Computed values

1. Pb2SbNbO6 (space group No. 38), +1.2% biaxial strain in the (001) plane: DFT-PBEsol distance from Nb to its farthest first-shell neighbor 1.938 Å, lattice strain perpendicular to the (001) planes -2.424 %
2. Nb2WMoSe8 (space group No. 44), -3% biaxial strain in the (010) plane: PBE+D3(BJ) distance from Nb to its farthest first-shell neighbor 2.564 Å, lattice strain perpendicular to the (010) planes 1.202 %
3. Nb2V2CN3 (space group No. 8), -3% uniaxial strain along [001]: DFT-PBE distance from Nb to its farthest first-shell neighbor 2.230 Å, average Poisson strain 0.893 %
4. TaNbAsP (space group Imm2): DFT-r2SCAN distance from Nb to its farthest first-shell neighbor 2.618 Å
5. Nb2P5 (space group No. 62): DFT-PBE distance from Nb to its farthest first-shell neighbor 3.002 Å
6. NbW2Mo2 (space group No. 69): DFT-PBEsol distance from Nb to its farthest first-shell neighbor 3.217 Å
7. ZrTiNb4N6 (space group No. 5), -0.8% biaxial strain in the (001) plane: DFT-r2SCAN distance from Nb to its farthest first-shell neighbor 2.301 Å, lattice strain perpendicular to the (001) planes 0.828 %
8. Nb2WMo (space group No. 25), +1% biaxial strain in the (001) plane: DFT-PBE distance from Nb to its farthest first-shell neighbor 3.281 Å, lattice strain perpendicular to the (001) planes -1.023 %
9. NbRu3Al2 (space group No. 65), +1.2% uniaxial strain along [001]: DFT-PBEsol distance from Nb to its farthest first-shell neighbor 2.646 Å, average Poisson strain -0.337 %
10. WNbVSi6 (space group P2), -0.8% uniaxial strain along [001]: DFT-PBE distance from Nb to its farthest first-shell neighbor 2.725 Å, average Poisson strain 0.138 %
11. NbCoCu (space group No. 74), -2.4% uniaxial strain along [001]: DFT-r2SCAN distance from Nb to its farthest first-shell neighbor 2.978 Å, average Poisson strain 0.962 %
12. HfNb7C2N6 (space group Pmm2), -3.6% biaxial strain in the (100) plane: DFT-r2SCAN distance from Nb to its farthest first-shell neighbor 2.246 Å, lattice strain perpendicular to the (100) planes 1.632 %
13. NbW3CN3 (space group Cm), -1.5% biaxial strain in the (001) plane: DFT-PBE distance from Nb to its farthest first-shell neighbor 2.216 Å, lattice strain perpendicular to the (001) planes 0.923 %
14. TaNb3O8 (space group No. 65), +1% uniaxial strain along [001]: DFT-PBEsol distance from Nb to its farthest first-shell neighbor 2.082 Å, average Poisson strain -0.332 %
15. Ta2NbN3 (space group No. 44), +3.6% uniaxial strain along [001]: DFT-PBEsol distance from Nb to its farthest first-shell neighbor 2.275 Å, average Poisson strain -0.699 %
16. Nb2O5 (space group Pmmn): DFT-PBEsol distance from Nb to its farthest first-shell neighbor 2.192 Å
17. Nb5MoN6 (space group No. 38), -1% uniaxial strain along [010]: DFT-PBE distance from Nb to its farthest first-shell neighbor 2.241 Å, average Poisson strain 0.246 %
18. ZrNbRu2Si2 (space group No. 6), at 8 GPa: DFT-r2SCAN distance from Nb to its farthest first-shell neighbor 3.377 Å, volumetric strain -3.292 %
19. baddeleyite-type NbNO (space group No. 14), +1.5% biaxial strain in the (001) plane: DFT-PBEsol distance from Nb to its farthest first-shell neighbor 2.202 Å, lattice strain perpendicular to the (001) planes -1.097 %
20. VNbO4 (space group Cmmm): DFT-PBE distance from Nb to its farthest first-shell neighbor 2.014 Å
21. Ta3NbC4 (space group No. 25): DFT-PBE distance from Nb to its farthest first-shell neighbor 2.284 Å
22. Li2Nb4O11 (space group C2/m), at 12 GPa: PBE+D3(BJ) distance from Nb to its farthest first-shell neighbor 2.051 Å, volumetric strain -14.46 %
23. Nb4AsP3 (space group No. 5), -2% biaxial strain in the (010) plane: DFT-PBEsol distance from Nb to its farthest first-shell neighbor 2.558 Å, lattice strain perpendicular to the (010) planes 2.093 %
24. ScNb3 (space group No. 10), -1% uniaxial strain along [100]: DFT-PBEsol distance from Nb to its farthest first-shell neighbor 3.558 Å, average Poisson strain 0.388 %